formula; space group; case; functional; remark; result
antipolar Pbca-HfO2 with 6.25% of the host cations replaced by scandium and 1.56% of the oxygen sites left vacant to compensate; -; polar-phase (001) in-plane lattice, ε∥ = +3%, this phase in its lowest-energy epitaxial orientation, single quasirandom Hf30Sc2O63 supercell; r2SCAN; not checked against measurements; "shortest cell edge in the pseudocubic setting 4.898 Å; second-longest pseudocubic lattice parameter 5.181 Å; longest pseudocubic lattice parameter 5.397 Å"
CO on the bare GaSb(110) surface; -; molecular adsorption, coverage 0.63 nm⁻²; HSE06-D3//r2SCAN+rVV10; the same calculation in r2SCAN+rVV10 missed its lab check; adsorption energy, negative when adsorption is favourable -0.47 eV
hydroxylated α-cristobalite SiO2(101) (single silanols, 4.9 OH/nm²); -; "reaction O-SnBr3* + NH3 → O-SnBr2(NH2)* + HBr (co-reactant's ligand exchange; following O-H* + SnBr4 → O-SnBr3* + HBr; the grafted Sn is bonded to one O of the surface), simulation box cross-sectional area: 1.63 nm2"; rev-vdW-DF2//r2SCAN+rVV10; not checked against measurements; "pre-reaction adsorption energy (negative = energetically favorable) -1.14 eV; reaction energy from separated reactants to separated products 0.69 eV; energy of the separated products relative to the separated reactants for the best site identified 0.64 eV; energy of reaction with all products still adsorbed, relative to the isolated reactants 0.23 eV; desorption energy E_des of the gaseous product 0.46 eV"
Al3Ru2; I4/mmm; C at a vacancy trap on the Ru sublattice, C coordinated by 4 Ru and 1 Al, one Al displaced from its lattice site onto the Ru sublattice; r2SCAN; -; "nearest C–Ru separation 2.05 Å; nearest C–Al separation 2.09 Å; d(C–V_Al) with the vacancy at the nearest ideal Al site 0.91 Å"
adsorbate-free Y2O3(111) (bixbyite); -; ligand transfer O* + COF2 → O-COF* + F*, which hands F to a top Y atom (originally bonded to 5 O), periodic surface cell, 1.94 nm² in area; r2SCAN+rVV10; "not checked against measurements; a higher saddle may lie on the way; the saddle covers only a later part of the step"; "activation energy from the adsorbed state 0.79 eV; relative energy of the transition state, with the separated reactants as zero -1.51 eV"
zinc blende Zn0.67Mg0.33O doped with 16.7% Ca on the cation sites; -; unstressed, disorder represented by a single Zn24Mg16Ca8O48 quasirandom cell; HSE06 on r2SCAN+rVV10 geometries; not checked against measurements; energy relative to the wurtzite-type (B4) structure 45.2 meV per formula unit
4H-silicon carbide; -; W_{Si}, 4H phase, 1×10²⁰ defects/cm³ on Si k sites, +1 charge state, spin moment 1 μB each, excluding scattering by free carriers; PBEsol (partly with r2SCAN force constants) + T-matrix and Boltzmann transport; "the same calculation in r2SCAN missed its lab check on dopants that give free carriers; the defect's scattering is probably a little low; leaves out scattering by the defect's spin or reorientation; rough, as its electronic state depends on the k-points; the force constants are rough; sensitive to a small gap between the defect's levels"; "mean phonon-defect scattering rate τ⁻¹ at a frequency of 2 THz 340 ns⁻¹; mean phonon-defect scattering rate τ⁻¹ at a frequency of 3 THz 150 ns⁻¹; mean phonon-defect scattering rate τ⁻¹ at a frequency of 4 THz 390 ns⁻¹; mean phonon-defect scattering rate τ⁻¹ at a frequency of 6 THz 170 ns⁻¹; mean phonon-defect scattering rate τ⁻¹ at a frequency of 8 THz 100 ns⁻¹; mean phonon-defect scattering rate τ⁻¹ at a frequency of 12 THz 98 ns⁻¹"
indiffusion of atomic phosphorus at the silicon/titanium-terminated TiSi(210) surface; -; axes b < c < a, 1.0 P atoms/nm², from its most stable site on the surface to that up to 2.15 Å deep; BEEF-vdW on rescaled rev-vdW-DF2 geometries; "not checked against measurements; a lower route may have been missed; the saddle leads to a state with a displaced host atom"; ZPE-uncorrected overall barrier 2.98 eV